Simulation summary

Formula & Space group & Case & Functional & Remark & Total magnetization of the cell [Bohr magnetons] & Maximum local spin moment [Bohr magnetons] \\
\hline
β-GaSe & P6$_{3}$/mmc, #194 & Nb substituting for Se, 1 of 16 replaced & r²SCAN+D3(BJ) & - & 1 & 0.813 \\
epsilon-InSe & P-6m2 & Cr substituting for In (site 1 of 2), 6.25% Cr & rVV10 & - & 3 & 2.923 \\
antifluorite Li$_{2}$O & - & P substituting for O, 1 of 16 replaced & WC & - & 1 & 0.303 \\
NbVO$_{5}$ & Pnma, #62 & Au substituting for vanadium, 1 of 4 replaced & r2SCAN & doubtful & 0.500 & 0.156 \\
wurtzite-derived Mg$_{2}$PN$_{3}$ & - & In substituting for P, 1 of 8 replaced & mBEEF & - & 1.999 & 0.451 \\
MgZrTiO$_{5}$ & Cm, #8 & neutral Ti vacancy defect (site 2 of 2), 48-atom simulation cell & PBEsol & - & 2 & 0.580 \\
tetragonal SrHfO$_{3}$ & I4/mcm, #140 & Na substituting for Hf, 25% Na-doped & GAM & - & 3.002 & 0.480 \\
Ca$_{2}$MnBr$_{6}$ & - & S substituting for Br (next to 2 Ca and 1 Mn) in a sheet, 1 of 18 replaced & PBEsol & - & 14 & 4.479 \\
BaV$_{3}$O$_{8}$ & P2$_{1}$/m, #11 & K substituting for Ba, 1 of 4 replaced & r²SCAN+rVV10 & - & 3 & 0.568 \\
SiO$_{2}$ & C2/m, #12 & Fe substituting for Si (site 1 of 3), 1 of 12 replaced & PBEsol & - & 4 & 2.857 \\
CaNi$_{2}$P$_{2}$O$_{8}$ & R$\bar{3}$, #148 & neutral O vacancy defect (3-fold site), 52-atom simulation cell & r²SCAN+rVV10 & - & 0.000 & 1.700 \\
Lu$_{4}$Zr$_{3}$O$_{12}$ & P$\bar{1}$, #2 & Sc substituting for Zr (site 2 of 2), 1 of 6 replaced & r2SCAN & - & 1 & 0.188 \\